Simulation summary

Q: What does HSE12 give for the RuVBaO6 (11-20) surface (P312) (5.1-Å-thick slab) (remark: not the ground state)?
A: The highest spin moment of any atom is 0.470 μB.

Task: estimate the r²SCAN result for the (110) surface of CaAu3Sn3 (P21/m) (8.0 Å film).
Answer: density of electronic states g(E) within roughly 0.2 eV on either side of the Fermi level 0.333 states/eV per atom

Q: What does PET-MAD-S 1.6 (machine-learned potential) give for SnAu3In (Pmmn)?
A: The enthalpy of formation is -0.12 eV per atom.

Task: estimate the r²SCAN result for Zn substituting for Ge (ZnGe) in chalcopyrite CdGeP2 (substitution level 1/8).
Answer: a 5.716 Å, c-axis lattice parameter 10.99 Å, average distance from the impurity site to the 4 nearest atoms 2.354 Å and atomic volume change ΔΩ/Ω_0 -0.040 %